DFT results

formula; space group; functional; energy of the lowest direct exciton by G0W0 and the Bethe-Salpeter equation [eV]; calculated binding energy of the exciton that the optical gap counts [eV]
alpha-BiB3O6; C2; G0W0 with the Bethe-Salpeter equation (from r2SCAN); 5.92; 1.08
monoclinic NaH2BCO5; P21; G0W0 with the Bethe-Salpeter equation (from r2SCAN); 6.50; 3.58